Computed values

Si(111) covered by 1 ML H (one per top Si atom), etch step (*Si)SiCl3 + Cl(g) → *Si• + SiCl4(g) (Cl• breaking the last Si-Si back bond; once the site has reacted with 2 HCl), 1.15 nm² surface cell by r²SCAN+rVV10 (remark: its electronic state is in doubt) → Si-Cl separation at the saddle point (bond formed in the reaction) 2.87 angstrom, Si-Si interatomic distance at the saddle point, a bond the reaction breaks 2.52 angstrom, lower bound on the barrier's imaginary frequency along the reaction coordinate at the transition state 229 cm⁻¹
the reaction Al(C2H5)* → Al* + C2H5* on Al/Sc-terminated Al3Sc(111) precovered with 13.8 Al per nm², 1.16 nm² cell by optB88-vdW//rev-vdW-DF2 (remark: the same calculation in rev-vdW-DF2 missed its lab check on clean surfaces' barriers; the saddle has no imaginary mode on a rigid slab) → transition-state energy relative to the adsorbed reactant 0.77 eV, E_TS − E(separately adsorbed products) 0.44 eV, transition-state destabilization relative to the clean surface, both energies referenced to the gas (positive = less stable) -0.15 eV
electron-induced dipolar dissociation of gaseous ClNO into O⁻ and NCl⁺ by r²SCAN-D4//ωB97X-D3(BJ) (remark: not checked against measurements) → 0 K thermochemical limit for the reaction 14.89 eV
a free-standing (101) film of 6 cation layers cut from tetragonal (P42/nmc) HfO2, indexed on a 3.6 × 3.6 × 5.2 Å cell, bare, doped with 2 La for Hf and 1 O vacancy per 45 Å² cell, dopants in the second cation layer by r²SCAN+rVV10 (remark: this method missed its lab check; the doped film is only metastable; includes the doped film's leaving its phase with the dopants in the middle) → La segregation energy with respect to the middle of the slab (negative values favour segregation) 0.183 eV per La
amorphous SiO2 with 4.1 OH per nm², reaction MoF6 → MoF5* + F* at a full inhibitor layer of ethanol (bound by EtOH + OH* → C2H5O* + H2O; 3.4 per nm²), 1.45 nm² cell, gas at 10 Pa by transition-state theory on r²SCAN+rVV10 (remark: not checked against measurements; one patch of a glass that a learned potential made; the product can fall back, so it assumes a further step that takes 1 s; the slab has a lower form; with estimated vibrations) → log10 of the net rate per site in s⁻¹ at 250 °C, for this reaction in the absence of competing ones -13.1, log10 of the net rate per site in s⁻¹ at 400 °C, for this reaction in the absence of competing ones -13.1, log10 of the net rate per site in s⁻¹ at 550 °C, for this reaction in the absence of competing ones -13.2
reaction Ta(SH)5(g) + e⁻ → Ta(SH)4⁻(g) + SH(g) by B2GP-PLYP-D3(BJ)//ωB97X-D3(BJ) (remark: not checked against measurements; a ground state's spin is unsure) → 0 K thermochemical limit for the reaction 1.36 eV
adsorbed Ti atom on suspended single-layer penta-PdS2 by r²SCAN+rVV10 (remark: not checked against measurements) → neutral-defect formation energy with μ_Ti from hcp Ti -1.32 eV
the gas-phase dissociative electron attachment e⁻ + BH2(NEt2) → BH(NEt2)⁻ + H by r²SCAN-D4//ωB97X-D3(BJ) (remark: not checked against measurements) → 0 K thermochemical limit for the reaction 4.52 eV
neon–sulfur neutral-atom pair in isolation, putative electronic ground state by scalar-relativistic r²SCAN → ε_HOMO(R = 0.1 Å) -2.81 eV, ε_HOMO(R = 0.125 Å) -1.91 eV, ε_HOMO(R = 0.15 Å) -1.55 eV, ε_HOMO(R = 0.2 Å) -1.69 eV, ε_HOMO(R = 0.25 Å) -2.17 eV, ε_HOMO(R = 0.3 Å) -2.57 eV
amorphous In-Ga-Zn oxide (In:Ga:Zn = 10:1:1), O atom (bonded to 3 In; to 4 In without the defect; 2.63 Å from the defect) at interstitial H (charge -1; as a hydroxyl; nearest metals In at 2.6 Å, Zn at 2.6 Å, In at 2.7 Å, In at 2.8 Å and Zn at 2.9 Å) by DFT (r2SCAN) (remark: not checked against measurements; a learned potential made the glass; it may ionize in a larger cell; metals trap two of the electrons, and in HSE06 such forms are almost never as stable as charge +1; without the cell's charged background, about 0.2 eV higher per unit of positive charge; with the core hole its sign may differ) → O 1s binding energy shift in the initial-state approximation, relative to the O mean in the pristine film -0.33 eV, O 1s BE shift (initial state only, same atom, defective minus pristine) -0.45 eV
InGaZnO4 in the amorphous phase, O atom (neighbours Ga at 1.84 Å (which has 4 O), In at 2.06 Å (4 O), In at 2.22 Å (6 O); 2.46 Å from the defect) at an O vacancy (charge +2; the missing O was bonded to 2 In and 1 Ga; nearest metals Ga at 2.1 Å, In at 2.5 Å, In at 2.5 Å, Ga at 2.6 Å and Ga at 3.3 Å) by r²SCAN with half a core hole (remark: such values missed their lab check; a learned potential made the glass) → O K-edge absorption onset shift relative to the same atom without the defect -0.50 eV, E_centroid(with defect) − E_centroid(without defect) for the same atom's O K-edge absorption -0.08 eV
gallium(III) arsenide, Cr substitutional on Ga (Cr_Ga), μ_tot(q = +1) = 2 μB, μ_tot(q = 0) = 3 μB by DFT (r2SCAN) (remark: may be a broken-symmetry spin state; such values missed their lab check) → relaxation energy in charge state +1, from the equilibrium geometry of charge state 0 0.13 eV, Huang–Rhys factor S for relaxation in charge state +1 from the geometry of charge state 0 9.4, 1D effective phonon energy ħΩ, charge +1, +1/0 CCD 12 meV, relaxation energy in charge state 0, from the equilibrium geometry of charge state +1 0.14 eV, Huang–Rhys factor S for relaxation in charge state 0 from the geometry of charge state +1 9.7, 1D effective phonon energy ħΩ, charge 0, +1/0 CCD 13 meV
W (bcc) sigma-5 (210)[001] symmetric tilt boundary containing B, 1 solute atom per 0.90 nm² by RPBE (remark: only its sign in r2SCAN was checked against measurements) → free-surface minus interface segregation energy per solute atom (Rice-Wang, negative = embrittling), with the most stable site on either fracture surface 0.35 eV
O-covered Ir(111) (0.25 ML, fcc sites, 2×2), surface Ir atom (bonded to 9 Ir, and to S of the adsorbate; 1.1 Å below the adsorbate-free surface's top heavy atom) beside intact adsorbed MeSH, surface coverage 0.98 nm⁻² by r²SCAN on r²SCAN+rVV10 geometries → Ir Bader charge (ground state) 0.00 e, Bader atomic charge q(Ir) in the core-hole final state, hole charge counted -0.15 e
RuO4 adsorbed on Si0.5Ge0.5(100)-(2×1), with one Cl on each dimer atom, coverage 0.82 per nm², reacted: split into RuO2 (on Ge and Si), O (on Ge and Si) and O (on Si), 2 Ru-O bonds opened by HSE06-D3//r²SCAN+rVV10 (remark: not checked against measurements; one random arrangement of the alloy; other products may be lower) → reactive adsorption energy relative to the gas-phase molecule (negative = exothermic) -6.90 eV
Ga2O3 in the amorphous phase, Ga atom (neighbours O at 1.89, 1.89, 1.98 and 2.09 Å; H at 1.60 Å; nearest metal Ga at 2.85 Å; 1.6 Å from the defect) at an O vacancy holding one H (charge -1; as H on metal; the missing O was bonded to 3 Ga; nearest metals Ga at 1.7 Å, Ga at 1.8 Å, Ga at 2.5 Å, Ga at 3.0 Å and Ga at 3.7 Å) by HSE06 on r²SCAN geometries (remark: such values missed their lab check; a learned potential made the glass; metals trap two of the electrons, and in HSE06 such forms are almost never as stable as charge +1) → C_Q (e²qQ/h) of ⁷¹Ga -16.4 MHz, η_Q 0.70
monoclinic zirconium dioxide, C substitutional on O (C_O), charge +1, spin 1/2, on the O site with 3 Zr at a mean 2.09 Å, about C1 symmetry, nucleus: Zr with 6 O at 2.05 to 2.30 Å and 1 C at 2.50 Å, 2.5 Å from the atom with the most spin by r²SCAN on HSE06 geometries (remark: this charge is never the stable one; the isotropic part is numerically unsure by about 3 MHz; the isotropic part lacks core polarization; in a test radical the isotropic part was over 25% off the all-electron value) → ⁹¹Zr isotropic hyperfine coupling constant -52.5 MHz
tetragonal Mg2Rh in I4/mmm by PBEsol + Boltzmann transport (remark: the same calculation in r2SCAN missed its lab check) → ρ_ph along the a axis at 673 K 16.5 micro-ohm cm, ρ_ph along the c axis at 673 K 12.2 micro-ohm cm, direction-averaged phonon-limited resistivity at 673 K 14.8 micro-ohm cm
dissociative attachment process e + TeF4 → F⁻ + TeF3 in the gas phase by CCSD(T)//ωB97X-D3(BJ) (remark: not checked against measurements) → 0 K thermochemical limit for the reaction 1.18 eV
a-HfO2 (6.7 OH/nm²), reaction O-H* + HfCp(NMe2)3 → O-Hf(C5H5)(NMe2)2* + HNMe2 (HfCp(NMe2)3 = (cyclopentadienyl)tris(dimethylamido)hafnium) at a full inhibitor layer of hexanethiol (bound by HexSH + OH* → C6H13S* + H2O; 4.2 per nm²), less one molecule per cell,, 1.19 nm² supercell by optB88-vdW//r²SCAN+rVV10 (remark: not checked against measurements; a surface atom is drawn up, over an unknown barrier; an unconfirmed saddle; one patch of a glass that a learned potential made) → transition-state energy relative to the separated reactants 0.51 eV, activation barrier relative to the adsorbed state 1.77 eV, inhibitor-induced shift in transition-state energy (inhibited minus uninhibited surface, each at its best site) 2.24 eV
tetragonal titanium trialuminide (110) in I4/mmm, D022 structure, 16.2 Å slab, relaxed in the 1×1 cell, cut between atomic planes 1.35 Å apart, with Al outermost on one side and Ti and Al on the other by DFT (r2SCAN) (remark: may depend on the slab's thickness; r2SCAN probably overstates the clean faces' magnetism) → work function φ (on the side cut with Al outermost) 4.26 eV, work function φ (on the side cut with Ti and Al outermost) 4.46 eV
gaseous In(SiCl3)Cl2⁻, doublet, anion of: dichloro(trichlorosilyl)indium by ωB97X-D3(BJ) → In Hirshfeld charge 0.17 e, Hirshfeld charge on the trichlorosilyl ligand -0.37 e, Hirshfeld charge on each terminal Cl atom bonded to the central In -0.40 e, unpaired spin population on indium from Hirshfeld analysis 0.66, Hirshfeld spin population on the trichlorosilyl ligand 0.19, Hirshfeld ρ_s per terminal Cl at the central In 0.08
gas-phase reaction Ti(CF3)Cl3 → TiCl3 + CF3 by a collision-limit estimate on PBE0-D3(BJ) (remark: not checked against measurements) → log10 of the upper-bound first-order rate constant (s⁻¹) in the high-pressure limit at 200 °C -0.5, log10 of the upper-bound first-order rate constant (s⁻¹) in the high-pressure limit at 300 °C 2.9, log10 of the upper-bound first-order rate constant (s⁻¹) in the high-pressure limit at 400 °C 5.3
amorphous SiO2 on an amorphous InGaZnO4 substrate (structural model 2), Ga atom (bonded to 3 O at 1.80 to 1.83 Å and 1 F at 1.86 Å; bonded to the added F; 3.6 Å into the amorphous InGaZnO4 from the interface) at an O vacancy with added 2 F (charge 0; 2.9 Å into the amorphous InGaZnO4 from the interface) in a stack by HSE06 ΔSCF (remark: atoms' shifts narrowly missed their lab check; one small model of the interface; includes a wider rearrangement of the stack) → Ga 2p BE shift vs. the same atom without the defect 0.48 eV
atomic H adsorbed on a free monolayer of MoS2, with one top S in 16 missing, coverage of 0.72 nm⁻² by r²SCAN+rVV10 → Bader charge on the adsorbate (net, positive for electron loss) -0.41 e, ΔE_vac on adsorption -0.01 eV, absolute Hirshfeld spin moment of the adsorbate 0.01 μ_B
gas-phase dissociative ionization e⁻ + Hf(OMe)4 → Hf(OMe)3⁺ + OCH3 + 2 e⁻ by PBE0-D3(BJ)//ωB97X-D3(BJ) (remark: not checked against measurements) → 0 K thermochemical limit for the reaction 10.84 eV
gas-phase reaction V(NMe2)4 + HF → VF(NMe2)3 + HNMe2 by ωB97M-V//PBE0-D3(BJ) (remark: not checked against measurements) → 298 K reaction enthalpy -79.3 kJ mol⁻¹, reaction Gibbs energy, Δ_rG, at T = 298 K and p = 1 bar -94 kJ mol⁻¹, reaction Gibbs energy, Δ_rG, at T = 500 K and p = 1 bar -104 kJ mol⁻¹, reaction Gibbs energy, Δ_rG, at T = 700 K and p = 1 bar -114 kJ mol⁻¹
β-Si3N4(0001) with surface densities of 6.0 nm⁻² for NH2 and 6.0 nm⁻² for NH, band of the wag of NH2 bonded to Si (3 modes per cell), cell area 1.5 nm² by r²SCAN+rVV10 (remark: not checked against measurements; less sure, as it couples to atoms that were held) → IR intensity per cell from the dynamic dipole normal to the surface 4.4 km/mol
cubic ordered In0.75Al0.25As in P-43m, Cu substitutional on Al (Cu_Al), ordered alloy by hybrid DFT (HSE06) → nearest-neighbour distance d_NN of Cu (neighbour: As), charge 0 2.38 angstrom, Cu dopant offset from the lattice site at q = 0 0.07 angstrom, nearest-neighbour distance d_NN of Cu (neighbour: As), charge -1 2.39 angstrom, Cu dopant offset from the lattice site at q = -1 0.02 angstrom, nearest-neighbour distance d_NN of Cu (neighbour: As), charge -2 2.39 angstrom, Cu dopant offset from the lattice site at q = -2 0.02 angstrom
cubic cobalt monosilicide in P213, freestanding (100) thin film (t = 1.1 nm), at 300 K, transport along the less conducting in-plane <100> axis, 20 atomic layers thick, two Co/Si surfaces each cut 0.87 Å above the adjacent Co/Si layer by PBEsol + non-self-consistent spin-orbit coupling on rescaled r²SCAN geometries (remark: not checked against measurements; functionals differ widely on its moments) → ballistic electrical conductance per unit width with a rigid -0.2 eV shift of the Fermi level 4.22 G₀/nm, ballistic electrical conductance per unit width with a rigid -0.1 eV shift of the Fermi level 2.91 G₀/nm, ballistic electrical conductance per unit width with a rigid +0.1 eV shift of the Fermi level 4.75 G₀/nm, ballistic electrical conductance per unit width with a rigid +0.2 eV shift of the Fermi level 3.49 G₀/nm
rutile TiO2, (001) film at 50% of the full misfit strain on RhO2, space group P42/mnm, ideal rutile axes with a ≤ b, single domain, T = 0 K, constant strain by r²SCAN+rVV10 with PBEsol's Born charges and ε∞ (remark: this method missed its lab check; undoped rutile TiO2 comes out much too soft) → secant permittivity along the film normal between ±1 MV/cm 253, out-of-plane polarization change ΔP_⊥ under an applied field of 1 MV/cm 22.29 μC/cm2, out-of-plane energy storage density at 1 MV/cm 10.14 J/cm³
CH3I adsorbed on Si-terminated Mo3Si(110) by rev-vdW-DF2 → change in zero-point energy upon adsorption 0.02 eV, Bader charge on the adsorbate (net) 0.05 e, adsorption-induced work function change at a coverage of one adsorbate per 1.35 nm² -0.53 eV, highest harmonic wavenumber of the adsorbate 3101 cm⁻¹